Calculated properties

According to HSE06 hybrid DFT, Si-site B complexed with H in the vicinity of the Si(001)–Si₃N₄ interface (Si side of interface 1, d = 3.8 Å) (remark: one site in one model; not checked against measurements) has a binding energy referenced to interstitial hydrogen 8.5 Å inside the silicon (positive when bound, Fermi level at the silicon valence band edge) of 1.36 eV, a binding energy EB (reference: H interstitial 8.5 Å into the Si, EF = (EC + EV)/2 in Si, positive means bound) of 1.36 eV and a binding energy relative to interstitial H at a depth of 8.5 Å in the Si (positive if bound) with the Fermi level at the Si conduction band minimum of 0.82 eV.